Calculated properties

| Compound | Case | Theory | Remark | Oxygen-17 isotropic hyperfine coupling (HFC) [MHz] | Principal ¹⁷O hyperfine coupling constant of smallest magnitude [MHz] | ¹⁷O hyperfine tensor eigenvalue of second-largest magnitude [MHz] | Principal ¹⁷O hyperfine coupling constant of largest magnitude [MHz] |
|---|---|---|---|---|---|---|---|
| amorphous In-Ga-Zn oxide (In:Ga:Zn = 1:3:2) | O atom (neighbours Ga at 1.81 Å (which has 3 O), In at 2.07 Å (5 O), In at 2.17 Å (6 O); 2.75 Å from the defect) at an O vacancy (charge +1; the missing O was bonded to 2 Ga and 1 Zn; nearest metals Ga at 1.7 Å, Ga at 1.8 Å, Zn at 2.0 Å, Ga at 2.7 Å and Zn at 3.4 Å) | LAK on r2SCAN geometries | not checked against measurements; a learned potential made the glass; this form is never the stable one in HSE06 | -31.5 | -22.3 | -23.2 | -49.0 |